Calculated properties

* InCrS3 [R3c]: r2SCAN+rVV10 net magnetic moment 0.00 μB per atom